Simulation summary

With r²SCAN, we obtain for Co<sub>3</sub>In<sub>2</sub>S<sub>2</sub> [R-3m] a largest atomic moment of 0.96 μB, a magnetisation of 0.00 T, a size of the spin polarisation at Fermi level of 0.0 % and a lead of parallel spins over the best other order of -8 meV per magnetic atom.